DFT results

1. Pd, at 1.5 GPa: revTPSS average DOS within approximately ±0.2 eV of the Fermi level 2.070 states/eV per atom, Fermi velocity averaged over the Fermi surface 3.022 10⁵ m/s
2. Hf2ZrCN2 in P-3m1, trigonal: r2SCAN average DOS within approximately ±0.2 eV of the Fermi level 0.262 states/eV per atom
3. Zr3Ag3Au2 in Pmm2, orthorhombic: r2SCAN+D3(BJ) average DOS within approximately ±0.2 eV of the Fermi level 0.549 states/eV per atom
4. ordered Hf0.6Zr0.4N in Immm, orthorhombic, +2% biaxial strain in the (100) plane, other dimensions held: r2SCAN average DOS within approximately ±0.2 eV of the Fermi level 0.307 states/eV per atom, E_strain 17.69 meV per atom, mean biaxial stress (tension positive) 11.96 GPa
5. VTaSe4 in P-6m2, hexagonal, -2% biaxial strain in the (0001) plane: PBE average DOS within approximately ±0.2 eV of the Fermi level 0.560 states/eV per atom, spin polarization near the Fermi level -9.55 %, largest atomic spin magnetic moment 1.214 μ_B
6. LiPbTiH6 in F-43m, cubic: r2SCAN average DOS within approximately ±0.2 eV of the Fermi level 0.384 states/eV per atom, spin polarization near the Fermi level 75.52 %, largest atomic spin magnetic moment 0.526 μ_B
7. AgAl3 in I4/mmm, tetragonal: PBE average DOS within approximately ±0.2 eV of the Fermi level 0.331 states/eV per atom, Fermi velocity averaged over the Fermi surface 13.41 10⁵ m/s
8. BaWF6 in Fm-3m: SCAN average DOS within approximately ±0.2 eV of the Fermi level 1.803 states/eV per atom